Al₂CoRh (space group No. 225), (110)-oriented surface, 12.3 Å film by WC -> workfunction 4.95 eV
HfPd5Cu2 (space group I4/mmm), (100) surface, 8.0 Å film by DFT-r2SCAN -> workfunction 4.52 eV